r2SCAN run on HfZrO4 (space group Pc), W on Hf's site next to a vacancy of Hf, an ordered alloy, in its lowest form at each charge (remark: the supercell may bias an open shell's anisotropy; not checked against measurements) finished: algebraically smallest eigenvalue of P_ij, the elastic dipole tensor, in the -3 charge state with E_F at the valence-band edge (positive if the crystal expands) = 1.0 eV, P_2 (principal elastic dipole components ordered P_1 ≤ P_2 ≤ P_3, positive = expansive), q = -3, E_F = E_VBM = 10.5 eV, P_max(q = -3, E_F = E_VBM), largest eigenvalue of the elastic dipole tensor (positive = expansion) = 12.4 eV
ωB97M-V//ωB97X-D3(BJ) run on gas-phase dissociative electron attachment e⁻ + GeHMe3 → GeHMe2 + CH3⁻ (remark: not checked against measurements) finished: thermochemical onset at 0 K = 3.34 eV
PBE0-D3(BJ) run on gas-phase reaction Hf(OMe)4(NH3) → Hf(OMe)4 + NH3 (remark: not checked against measurements) finished: bond dissociation enthalpy, ΔH_298 = 55.9 kJ/mol, reaction entropy at 298 K and 1 bar = 126 J/(mol K)
scalar-relativistic ωB97M-V run on pair of neutral Nb and La atoms in vacuum, lowest state found, impact parameter b = 0, vs. E_cm (remark: not checked against measurements) finished: distance of closest approach at 1000 eV = 0.709 Å, distance of closest approach at 3000 eV = 0.510 Å
LAK on r2SCAN geometries run on amorphous In-Ga-Zn oxide (In:Ga:Zn = 4:1:1), Zn atom (bonded to 4 O at 1.89 to 2.06 Å), defect-free, quenched sample 3 (remark: such values missed their lab check; a learned potential made the glass) finished: C_Q (e²qQ/h) of ⁶⁷Zn = -22.5 MHz
ωB97M-V//PBE0-D3(BJ) run on gas-phase reaction Ca(C5Me5)2 → Ca(C5Me5) + C5Me5 (remark: not checked against measurements) finished: bond dissociation enthalpy, ΔH_298 = 354.2 kJ/mol, reaction Gibbs free energy at 298 K and 1 bar = 293 kJ/mol, reaction Gibbs free energy at 500 K and 1 bar = 248 kJ/mol, reaction Gibbs free energy at 700 K and 1 bar = 203 kJ/mol
harmonic transition-state theory on optB88-vdW//rev-vdW-DF2 run on elementary step CHNH* + * → HCN* + H* on Co(0001) (remark: the same calculation in rev-vdW-DF2 missed its lab check on barriers) finished: log₁₀ of the forward rate constant k_f (s⁻¹) at 200 °C = 2.5, log₁₀ of the forward rate constant k_f (s⁻¹) at 300 °C = 4.4, log₁₀ of the forward rate constant k_f (s⁻¹) at 400 °C = 5.8, log10 of the reverse rate constant in s⁻¹ at 300 °C, per site at unit coverages = 0.5
r2SCAN+rVV10 run on one platinum atom on an unsupported 1H-MoSe2 monolayer with two neighbouring columns of selenium removed, activated state for permeation through the membrane finished: d_⊥ from the sheet mid-plane = 0.47 Å, q_Bader(Pt) = -0.51 e, Hirshfeld atomic spin moment, Pt = 0.00 μ_B, net magnetic moment (spin) = 0 μ_B, shortest platinum–molybdenum distance = 2.31 Å, shortest platinum–selenium distance = 2.62 Å
r2SCAN+rVV10 run on slab model of the cubic ZrO2 (110) surface (Fm-3m, free-standing, 5 cation layers), clean slab with symmetry constraints (remark: not checked against measurements; keeps its phase only while its symmetry is held) finished: surface stress along the 5.08 Å cell edge (tensile positive) = -1.83 N/m, surface stress component perpendicular to the 5.08 Å axis (positive in tension) = 5.97 N/m, absolute in-plane shear surface stress parallel to the 5.08 Å cell edge = 0.02 N/m
r2SCAN+rVV10 run on a-SiCN:H (39 at.% H, Si36N22C28H54), reaction Si-CH3 + HBr → Si-Br + CH4 of one molecule with one Si-CH3 bond, at one 1.87 Å bond picked as typical, with the attacked Si bonded to 1 H and 3 C, and the leaving C to 3 H and 1 Si at angles of 105°, 113° and 114° to the bond, in the product (remark: the glass is a bond-switching model) finished: distance of the molecule's bromine atom from the attacked silicon atom = 2.27 Å
HSE06 run on inverse spinel Zn2SnO4 (space group P4122), calcium dopant on a tin site, chemical potentials referenced to the elemental phases (remark: not checked against measurements) finished: formation energy (E_F = E_g/2) = 1.32 eV, lowest-formation-energy charge state at midgap = -2 e, defect formation energy at the valence band maximum (q = +2) = 0.38 eV, defect formation energy at the valence band maximum (q = +1) = 0.53 eV, defect formation energy at the valence band maximum (q = 0) = 1.76 eV, defect formation energy at the valence band maximum (q = -2) = 4.66 eV
r2SCAN+rVV10 run on initially clean Rh(100) after adsorption of 7.0 O atoms per nm², 1.15 nm² surface cell (remark: from a provisional projection; its electronic state is in doubt) finished: ⟨ICOHP⟩ of intact Rh–Rh back bonds, before modification, surface Rh sites taking up 1 added O = -1.33 eV, mean ICOHP of the intact Rh–Rh back bonds after modification, for surface Rh bonded to 1 added O = -1.14 eV